Computed values

* ordered MoS1.5Se0.5 [#156], uniaxial strain ∥ [11-20]: +1%, transverse dimensions constant: PBE+D3(BJ) (remark: without LO-TO splitting) top zone-centre optical mode 459 cm-1
* Sr3Te2O9 [#167]: PET-MAD-S 1.6 (machine-learned potential) (remark: without LO-TO splitting) top zone-centre optical mode 760 cm-1
* rocksalt niobium monocarbide [#225]: PBEsol (remark: without LO-TO splitting) top zone-centre optical mode 541 cm-1 [observed: zone-centre TO phonon = 17 THz (zone-centre optical mode, TO and LO not distinguished)]
* ordered InSb0.75P0.25 [#215], +1.5% uniaxial deformation along [110]: PBEsol (remark: without LO-TO splitting) top zone-centre optical mode 277 cm-1